Simulation summary

At the PET-OMat-S (machine-learned potential) level, a 2D sheet of VCl3 (vanadium(III) chloride) (+1.5% biaxial strain in its plane) shows a strain energy of 1.970 meV/atom and an avg. in-plane σ2D (tension > 0) of 0.529 N/m.
At the CHGNet 0.3.0 (machine-learned potential) level, WC-type molybdenum phosphide (-1.5% biaxial strain in the (0001) plane) shows a strain energy of 3.185 meV/atom and a mean in-plane stress (negative in compression) of -2.356 GPa.
At the SevenNet-l3i5 (machine-learned potential) level, HfZrO4 (HZO) in No. 11 (+4.5% shear strain between [100] and [010]) shows a strain energy of 3.532 meV/atom and a shear stress τ of 2.124 GPa.
According to PET-OMat-S+D3(BJ) (machine-learned potential), SrCu2B2O6 in I4/mcm (+3% biaxial strain in the (100) plane) (remark: not the ground state) has a strain energy of 10.24 meV/atom and a mean in-plane stress (negative in compression) of 4.237 GPa.
At the r²SCAN level, Na2LaYO4 in No. 12 (-3% uniaxial strain along [100], other dimensions held) shows a strain energy of 4.480 meV/atom and an applied uniaxial stress (σ > 0 for tension) of -3.142 GPa.
At the PBEsol level, GeSi2 in No. 119 (-2% uniaxial strain along [001]) shows a strain energy of 2.856 meV/atom and an applied uniaxial stress (σ > 0 for tension) of -2.121 GPa.
According to PET-OMat-S (machine-learned potential), Ge3Si in No. 115 (+3% shear strain between [100] and [001]) has a strain energy of 3.957 meV/atom and a shear stress τ of 1.799 GPa.
According to LDA, a sheet of Sb2Ge3O9 (+0.5% uniaxial strain in its plane, at right angles to a shortest lattice vector) has a strain energy of 0.064 meV/atom and a 2D uniaxial stress σ (positive in tension) of 0.087 N/m.
According to PET-MAD-S 1.6 (machine-learned potential), NbMoTiVSi4 in No. 25 (+1.2% biaxial strain in the (010) plane) has a strain energy of 2.728 meV/atom and a mean in-plane stress (negative in compression) of 1.806 GPa.
At the rigid-ion Morse (force field) level, GeSi3O8 in P3 (-1.2% biaxial strain in the (0001) plane) shows a strain energy of 2.138 meV/atom and a mean in-plane stress (negative in compression) of -1.496 GPa.
At the SevenNet-0 (machine-learned potential) level, KBaTi2O6 in P4/mmm (+1.6% biaxial strain in the (001) plane) shows a strain energy of 5.070 meV/atom and a mean in-plane stress (negative in compression) of 3.929 GPa.
At the PBEsol level, Bi2O2Se (bismuth oxyselenide) in No. 139 (-1.6% biaxial strain in the (001) plane) shows a strain energy of 6.614 meV/atom and a mean in-plane stress (negative in compression) of -3.534 GPa.
At the PBEsol level, AgAuCuSn in No. 156 (-1% biaxial strain in the (0001) plane) (remark: doubtful) shows a strain energy of 2.062 meV/atom.
At the MACE-MPA-0 (machine-learned potential) level, TiHf2C2N in No. 107 (-4.5% uniaxial strain along [110], other dimensions held) shows a strain energy of 47.31 meV/atom and an applied uniaxial stress (σ > 0 for tension) of -31.48 GPa.
At the r²SCAN level, HfTiO4 (hafnium titanate) in No. 4 (+3% uniaxial strain along [001], other dimensions held) (remark: doubtful) shows a strain energy of 8.252 meV/atom.
At the PET-MAD-S 1.6 (machine-learned potential) level, GaAl3As4 in No. 164 (-3.6% biaxial strain in the (11-20) plane, other dimensions held) shows a strain energy of 33.34 meV/atom and a mean in-plane stress (negative in compression) of -8.788 GPa.
At the r²SCAN level, Mn3Co3Pt2 in No. 99 (+1% biaxial strain in the (001) plane) (remark: not the ground state; doubtful) shows a strain energy of 0.707 meV/atom.
According to Stillinger-Weber (force field), Cd3SSeTe in No. 156 (-3% biaxial strain in the (11-20) plane, other dimensions held) has a strain energy of 20.48 meV/atom and a mean in-plane stress (negative in compression) of -4.050 GPa.
According to PBEsol, Sr3HfTi2O9 in No. 123 (-1.2% uniaxial strain along [001]) has a strain energy of 2.008 meV/atom and an applied uniaxial stress (σ > 0 for tension) of -4.139 GPa.
According to PET-OMat-S (machine-learned potential), Al4Te2SeS in No. 6 (-0.5% biaxial strain in the (100) plane) has a strain energy of 0.239 meV/atom and a mean in-plane stress (negative in compression) of -0.247 GPa.
At the PET-OMat-S (machine-learned potential) level, Sr3Zr3Co2Ni2 in No. 8 (+0.5% biaxial strain in the (100) plane) shows a strain energy of 0.278 meV/atom and a mean in-plane stress (negative in compression) of 0.361 GPa.
At the SevenNet-0 (machine-learned potential) level, Co2Pd in No. 71 (-1.5% biaxial strain in the (001) plane) (remark: doubtful: it relaxed to a cell whose proportions differ from the given one's by over 8%) shows a strain energy of 4.189 meV/atom and a mean in-plane stress (negative in compression) of -3.477 GPa.
At the PET-OMat-S (machine-learned potential) level, Mn2SeTe in No. 187 (+2.4% biaxial strain in the (0001) plane) shows a strain energy of 4.261 meV/atom and a mean in-plane stress (negative in compression) of 1.220 GPa.
According to PBEsol, Ti2VC3 in No. 71 (+1% biaxial strain in the (100) plane, other dimensions held) (remark: doubtful) has a strain energy of 3.967 meV/atom.